DFT results

With hybrid DFT (HSE06), we obtain for the (110) facet of ScInN2 [#123] (thickness t = 6.8 Å) a conduction band minimum below the vacuum level of 3.3 eV.
With optB88-vdW, we obtain for the (11-20) facet of SrZn2As2 [#164] (thickness t = 8.5 Å) (remark: doubtful: it includes the strain energy of another functional's geometry) a surface formation energy of 0.8 J/m².
Calculations on a two-dimensional (2D) nanosheet of α-titanium(III) chloride (1-layer-thick film) with rev-vdW-DF2 yield a cleavage energy E_cl of 0.2 J/m².
With DFT-LDA, we obtain for Sb substituting for S (site 3 of 5) in Sn3S5Se [P3m1] (5% Sb) (remark: doubtful) a total spin moment per cell of 0.000 μ_B and a largest single-site spin moment (m_max) of 0.000 μ_B.